* Cs2AgCuBr6 [No. 139], (100) surface, 14.8 Å film: hybrid DFT (HSE06) EA 5.7 eV
* BaNi3P2 [No. 12], (100) surface, 19.8 Å film: MS-B86bl (remark: doubtful: it includes the strain energy of another functional's geometry) surface energy σ 1.1 J m-2